Calculated properties

## Ti(NH₂)Br* → Ti(NH₂)* + Br* on N/Ti-terminated TiN(100)
r²SCAN+rVV10//rev-vdW-DF2 results
remark: the same calculation in rev-vdW-DF2 missed its lab check
E_a from the adsorbed reactant: 1.53 eV

## Ir (iridium) [Fm3̄m], under a constant hydrostatic tension of 2 GPa
GGA-PBEsol results
cell length a: 3.836 Å

## aqueous cleavage of the Ti-N bond of Ti(OOH)(OH)2-NHTi(OH)3 (a cluster model of titanium nitride in peroxide) by H3PO4, 3 further explicit waters, etchant at 1 mol/L, a path on which the metal first binds the new group
PBE0-D3(BJ)/SMD//B3LYP-D4 results
remark: this method missed its lab check; includes the metal's uptake of water; the metal may hold too few waters; forms with a further bridge, which can be much lower, were left out
Gibbs free energy of the reactant complex relative to the separated reactants at 25 °C: -16.5 kJ/mol
Gibbs free energy change at 25 °C from the separated reactants to transition state 1 (Ti-O bond-forming step): 25.4 kJ/mol
Gibbs free energy at 25 °C of intermediate Int1 (after the metal binds a new ligand other than water, before bond cleavage) referenced to the infinitely separated reactants: 10.4 kJ/mol
Gibbs free energy of the second intermediate (bond intact, new non-water ligand on the metal) relative to the separated reactants at 25 °C: -41.6 kJ/mol
G(TS3, Ti-N breaking) − ΣG(isolated reactants) at 25 °C: -9.1 kJ/mol
G(product complex) − G(separated reactants) at 25 °C: -93.2 kJ/mol

## 4H-silicon carbide, interstitial cobalt, in its lowest form at each charge
DD-r²SCAN results
remark: not checked against measurements
trace of the relaxation volume tensor for q = +1, E_F at the VBM: 8.0 Å3
relaxation volume (charge state +1, electron reservoir at the CBM): 8.5 Å3
slope of defect formation energy vs. (001) biaxial tensile strain, charge state +1, Fermi level at VBM: -285 meV/%
strain derivative of the defect formation energy under uniaxial tension along [100], charge state +1, Fermi level at the VBM: -114 meV/%

## solution-phase reaction H₃PO₄ + Ge(OH)₃(SGeH₃) → P(O)(OH)₂(OGe(OH)₃) + SH(GeH₃) (solvent: water), undissociated molecules at 1 mol/L in pure water, no explicit solvent
ωB97M-V/C-PCM//B3LYP-D4 results
remark: checked against only a few measurements
reaction Gibbs energy Δ_rG at 25 °C: 5.9 kJ/mol

## gas-phase dissociative electron attachment e⁻ + SnCl(NMe2)2 → SnCl(NMe2) + NMe2⁻
B2GP-PLYP-D3(BJ)//ωB97X-D3(BJ) results
remark: not checked against measurements
minimum energy thermochemically required for the reaction at 0 K: 0.19 eV

## CH₃CN on the mixed cobalt/silicon-terminated CoSi (100) surface
r²SCAN+rVV10//rev-vdW-DF2 results
remark: the same calculation in rev-vdW-DF2 missed its lab check on binding energies; the slab's lower magnetic state isn't used
harmonic free energy of adsorption at 10 Pa and 200 °C: -0.30 eV
harmonic free energy of adsorption at 10 Pa and 300 °C: -0.05 eV
harmonic free energy of adsorption at 10 Pa and 400 °C: 0.19 eV

## α-cristobalite SiO2(101) with 4.9 single silanols per nm², band of the bend of CH bonded to two C and Hf (mixed with the C-C stretch of CH bonded to two C and Hf; the 4th highest in wavenumber of 6 such; 2 modes per cell) at the reacting site after the step O-H* + HfCp(NMe2)3 → O-Hf(C5H5)(NMe2)2* + HNMe2, 1.6 nm² cell
r²SCAN+rVV10 results
remark: such values missed their lab check in r2SCAN+rVV10; the product may have lower forms
lower end of the band's harmonic frequency range: 1030 1/cm
ω_harm (highest mode of the band): 1047 1/cm

## monoclinic ZrO2 [P21/c], Mg on Zr's site, charge -2, no free-carrier scattering, 1e20 defects/cm³, axes a < b < c
r²SCAN + T-matrix and Boltzmann transport results
remark: this method missed its lab check on dopants that give free carriers; the defect's scattering is probably a little low; the host's anharmonic force constants fit less well than usual
κ_ph (∥ a, 300 K): 9.02 W m⁻¹ K⁻¹
phonon thermal conductivity in the b direction at 300 K: 10.5 W m⁻¹ K⁻¹
lattice thermal conductivity perpendicular to the ab plane at 300 K: 8.16 W m⁻¹ K⁻¹

## gas-phase dissociation MoCp2H2 → MoCp2H + H
PBE0-D3(BJ)//ωB97X-D3(BJ) results
remark: not checked against measurements
bond cleavage energy at 0 K: 2.70 eV

## the asymmetric 70° grain boundary (10 -6 -4 1)/(8 -6 -2 -9) in hcp Ru
LAK + Landauer transport results
remark: the same calculation in r2SCAN missed its lab check
specific resistance (resistance × area): 0.765 fΩ m²
mean electron reflection probability for incidence from the (10 6̄ 4̄ 1) grain: 51.8 %
mean electron reflection probability for incidence from the (8 6̄ 2̄ 9̄) grain: 57.6 %
G/A (Landauer): 0.7152 ×10¹⁵ S/m²

## tetragonal (P42/nmc) HfO2 with Pb on 9.38% of the cation sites and compensating vacancies on 4.69% of the O sites, stress-free, one quasi-random Hf29Pb3O61 cell
HSE results
remark: the same calculation in r2SCAN+rVV10 missed its lab check; the tetragonal cell is distorted, and is tetragonal only on average
mean strain-clamped static permittivity, electronic plus ionic: 28.3
smallest eigenvalue of the static ε_r tensor at zero strain change: 23.3
intermediate principal value of the clamped static dielectric tensor: 28.0
largest principal low-frequency dielectric constant, clamped (fixed strain): 33.5